ordered Cd0.5Zn0.5GeO3 (space group C2/c, #15) by HSE06 -> calculated VBM–CBM gap 3.5 eV